DFT results

HISS gives gallium incorporated on the silicon sublattice complexed with hydrogen in an interstitial position in low quartz (silica) (net spin 0 μB at charge 0 and 1 μB at charge -1) (remark: it has rearranged away from the named sites; one charge is never the lowest (negative U); such values missed their lab check) a relaxation energy in charge state 0, from the equilibrium geometry of charge state -1 of 3.00 eV.
HISS predicts that hydrogen in an interstitial position complexed with nitrogen in an interstitial position in monoclinic hafnium oxide [P2_1/c, no. 14] (net spin 0 μB at charge +2 and 1 μB at charge +1, in a metastable form at charge +1) (remark: one charge is never the lowest (negative U); such values missed their lab check) has a relaxation energy in charge state +2, from the equilibrium geometry of charge state +1 of 1.23 eV, a HR factor, q = +2, starting at the q = +1 geometry of 32, an effective phonon energy at charge +2, +2/+1 configuration coordinate of 33 meV and an effective phonon energy at charge +1, +2/+1 configuration coordinate of 32 meV.
HSE06 gives silicon incorporated on the gallium sublattice complexed with the nitrogen vacancy in wurtzite gallium nitride [P6_3mc, no. 186] (net spin 1 μB at charge +3 and 0 μB at charge +2, in a metastable form at charge +3) (remark: one charge is never the lowest (negative U); the pair isn't bound at some charges; such values missed their lab check) a relaxation energy in charge state +3, from the equilibrium geometry of charge state +2 of 0.83 eV, a HR factor, q = +3, starting at the q = +2 geometry of 30, an effective phonon energy at charge +3, +3/+2 configuration coordinate of 24 meV, a relaxation energy in charge state +2, from the equilibrium geometry of charge state +3 of 0.97 eV, a HR factor, q = +2, starting at the q = +3 geometry of 29 and an effective phonon energy at charge +2, +3/+2 configuration coordinate of 30 meV.
r2SCAN predicts that Re on Si's site in diamond cubic Si [Fd-3m] (net spin 2 μB at charge +1 and 1 μB at charge 0) (remark: one charge would lose its carrier to a band; such values missed their lab check) has a relaxation energy in charge state +1, from the equilibrium geometry of charge state 0 of 0.04 eV, a HR factor, q = +1, starting at the q = 0 geometry of 1.2, an effective phonon energy at charge +1, +1/0 configuration coordinate of 34 meV, a relaxation energy in charge state 0, from the equilibrium geometry of charge state +1 of 0.05 eV, a HR factor, q = 0, starting at the q = +1 geometry of 1.3 and an effective phonon energy at charge 0, +1/0 configuration coordinate of 35 meV.
r2SCAN gives Os on Si's site in 4H-SiC [P63mc] (on the quasi-cubic site of Si, net spin 1 μB at charge +1 and 0 μB at charge 0, in a metastable form at charge 0) (remark: such values missed their lab check) a relaxation energy in charge state +1, from the equilibrium geometry of charge state 0 of 0.23 eV, a HR factor, q = +1, starting at the q = 0 geometry of 2.8, an effective phonon energy at charge +1, +1/0 configuration coordinate of 66 meV, a relaxation energy in charge state 0, from the equilibrium geometry of charge state +1 of 0.23 eV, a HR factor, q = 0, starting at the q = +1 geometry of 2.8 and an effective phonon energy at charge 0, +1/0 configuration coordinate of 66 meV.
HISS gives arsenic incorporated on the nitrogen sublattice in β-silicon nitride (on the N site with 3 Si neighbours at a mean 1.74 Å, net spin 1 μB at charge -3 and 0 μB at charge -4) (remark: it has rearranged away from the named sites; one charge is never the lowest (negative U); an unsure charge correction; such values missed their lab check) a relaxation energy in charge state -3, from the equilibrium geometry of charge state -4 of 1.09 eV, a HR factor, q = -3, starting at the q = -4 geometry of 40, an effective phonon energy at charge -3, -3/-4 configuration coordinate of 23 meV, a relaxation energy in charge state -4, from the equilibrium geometry of charge state -3 of 1.08 eV, a HR factor, q = -4, starting at the q = -3 geometry of 35 and an effective phonon energy at charge -4, -3/-4 configuration coordinate of 27 meV.
DD-r2SCAN predicts that iron incorporated on the gallium sublattice in β-gallium oxide [C2/m, no. 12] (on the Ga site with 6 O neighbours at a mean 2.00 Å, net spin 4 μB at charge +1 and 5 μB at charge 0) (remark: the spin is unsure; such values missed their lab check) has a relaxation energy in charge state +1, from the equilibrium geometry of charge state 0 of 0.90 eV, a HR factor, q = +1, starting at the q = 0 geometry of 20, an effective phonon energy at charge +1, +1/0 configuration coordinate of 37 meV, a relaxation energy in charge state 0, from the equilibrium geometry of charge state +1 of 1.16 eV, a HR factor, q = 0, starting at the q = +1 geometry of 25 and an effective phonon energy at charge 0, +1/0 configuration coordinate of 40 meV.
r2SCAN gives Rh on Zr's site in monoclinic ZrO2 [P21/c] (net spin 1 μB at charge -2 and 0 μB at charge -3) (remark: one charge is never the lowest (negative U); such values missed their lab check) a relaxation energy in charge state -2, from the equilibrium geometry of charge state -3 of 0.83 eV, a HR factor, q = -2, starting at the q = -3 geometry of 22, an effective phonon energy at charge -2, -2/-3 configuration coordinate of 29 meV, a relaxation energy in charge state -3, from the equilibrium geometry of charge state -2 of 0.79 eV, a HR factor, q = -3, starting at the q = -2 geometry of 21 and an effective phonon energy at charge -3, -2/-3 configuration coordinate of 30 meV.
DD-r2SCAN gives iridium in an interstitial position in alpha-alumina (net spin 0 μB at charge -1 and 1 μB at charge -2) (remark: the same atoms are lower as another defect; from an extrapolated curve; such values missed their lab check) a relaxation energy in charge state -2, from the equilibrium geometry of charge state -1 of 2.74 eV.
HISS gives a vacancy of Si in HfSiO4 [I41/amd] (net spin 1 μB at charge -1 and 2 μB at charge -2, in a metastable form at charge -2) (remark: one charge is never the lowest (negative U); a lower electronic state was found; such values missed their lab check) a relaxation energy in charge state -1, from the equilibrium geometry of charge state -2 of 1.24 eV, a HR factor, q = -1, starting at the q = -2 geometry of 42, an effective phonon energy at charge -1, -1/-2 configuration coordinate of 24 meV, a relaxation energy in charge state -2, from the equilibrium geometry of charge state -1 of 1.09 eV, a HR factor, q = -2, starting at the q = -1 geometry of 39 and an effective phonon energy at charge -2, -1/-2 configuration coordinate of 22 meV.
DD-r2SCAN predicts that Nb on Ge's site in diamond-cubic Ge [Fd-3m] (net spin 1 μB at charge 0 and 2 μB at charge -1) (remark: such values missed their lab check) has a relaxation energy in charge state 0, from the equilibrium geometry of charge state -1 of 0.03 eV, a HR factor, q = 0, starting at the q = -1 geometry of 1.9, an effective phonon energy at charge 0, 0/-1 configuration coordinate of 16 meV, a relaxation energy in charge state -1, from the equilibrium geometry of charge state 0 of 0.03 eV, a HR factor, q = -1, starting at the q = 0 geometry of 1.9 and an effective phonon energy at charge -1, 0/-1 configuration coordinate of 16 meV.